First-principles data

With DFT-HSE06, we obtain for ordered In0.5Al0.5P0.5As0.5 [Pmm2] a theoretical max. energy gap near EF of 1.865 eV and a theoretical energy gap between occupied and unoccupied states of 1.865 eV.